First-principles data

Q: What does r²SCAN give for osbornite (titanium mononitride) (at 1.5 GPa)?
A: The DOS near EF (about ±0.2 eV) is 0.406 states/eV per atom, the ⟨vF⟩ is 7.307 10⁵ m/s, the direction-averaged Drude plasma frequency is 7.897 eV and the orientation-averaged ρλ product is 5.986 10⁻¹⁶ Ω m².
In experiments on TiN (Fm-3m) at ambient pressure, the plasma energy is 7 eV.